Calculated properties

1. tetragonal CsMn2P2 in I4/mmm, +1.6% (001) biaxial strain, out-of-plane dimension fixed: PW91 theoretical energy gap 0.0 eV